Computed values

| Crystal | Symmetry | Functional | Heat of formation [eV/atom] |
|---|---|---|---|
| PtNiSi2 | Pmn21, no. 31 | PET-OMat-S (machine-learned potential) | -0.55 |